Computed values

Calculations on Pb substituting for Nb in Nb2C (space group P-3m1) (1 in 18) with vdW-DF3-opt1 (remark: doubtful: it includes the strain energy of another functional's geometry) yield a substitution energy E_sub of 3.6 eV.

Calculations on a Fe atom occupying a Cr lattice site in PtCr4Mo (space group F-43m, cubic) (1 in 16) with LAK (remark: doubtful: it includes the strain energy of another functional's geometry) yield a substitution energy E_sub of 0.3 eV.

With optB86b-vdW, we obtain for an Ag atom occupying a Rh lattice site in AuRhV3 (space group I4mm, tetragonal) (1 in 5) (remark: doubtful: it includes the strain energy of another functional's geometry) a substitution energy E_sub of 1.2 eV.

Calculations on an In atom occupying an Ir lattice site in Al4Ni2IrRu (space group R-3m, rhombohedral) (1 in 4) with r2SCAN meta-GGA yield a substitution energy E_sub of 3.7 eV.